First-principles data

Calculations on YAl4Sn (space group F-43m) with r²SCAN yield a V_zz(Y) of 0.00 ×10²¹ V/m², a V_zz(Al) of -0.07 ×10²¹ V/m², an electric field gradient asymmetry η at the aluminum nucleus of 0.00, an Al quadrupolar coupling magnitude of 0.257 MHz, a highest ν_NQR(Al) of 0.077 MHz and a V_zz(Sn) of 0.00 ×10²¹ V/m².
Calculations on Au2 Sr1 Zn2 (space group I4/mmm) with r²SCAN yield a number of 5d electrons per gold atom in filled states of 9.8, a centre of gravity of the occupied Au 5d states with respect to the Fermi energy of -4.87 eV, a number of 3d electrons per zinc atom in filled states of 10 and a centre of gravity of the occupied Zn 3d states with respect to the Fermi energy of -7.52 eV.
With r2SCAN+rVV10, we obtain for C28H14F10N4 (space group P-1) a density of states effective mass for electrons of 4.0 m_e, an effective DOS N_c (T = 300 K) of 2e+20 cm⁻³, an energy difference between the first and second conduction bands of 0.28 eV, an effective mass of holes of 22 m_e, a valence-band density-of-states effective mass of 9.8 m_e and a hole effective density of states (Nv) at 300 K of 7.7e+20 cm⁻³.
With r2SCAN+U, we obtain for Cl2 Cu2 O1 (space group Fddd) a net magnetic moment μ of 0.00 Bohr magnetons per atom.
With r2SCAN+rVV10, we obtain for Br6 Cs2 K1 Nb1 (space group C2/m) a μ_0M of 0.064 T.
With GW (G₀W₀@r2SCAN), we obtain for Ca2Zr7O16 (space group R-3) a calculated direct gap E_g^dir of 6.14 eV, a QP renormalization factor Z_VBM of 0.76, a QP renormalization factor Z_CBM of 0.81, a calculated band-gap energy (incl. SOC) of 6.01 eV and a calculated lowest direct energy gap with spin–orbit effects of 6.14 eV.
With r²SCAN, we obtain for Ge7 Ru3 (space group Im-3m) a nearest-neighbour Ru–Ge distance of 2.53 angstrom.
With HSE06, we obtain for Cr1 Cs2 I6 Tl1 (space group Fm-3m) a calculated electronic band gap of 1.88 eV.